Calculated properties

| Compound | Space group | System | Functional | Result |
|---|---|---|---|---|
| Mo3SSe3Te2 | No. 8 | - | PBE+D3(BJ) | a-axis lattice constant 13.35 angstrom; b 3.335 angstrom; unit-cell parameter c 9.956 angstrom; mass per unit volume 7.111 g/cc; mean distance to the closest neighbouring atom 2.524 angstrom; lattice angle β of the conventional cell 121.2 ° |
| CuAuSn | No. 139 | (001) slab, 6.4 Å film | SevenNet-l3i5 (machine-learned potential) | surface formation energy 0.46 J m-2 |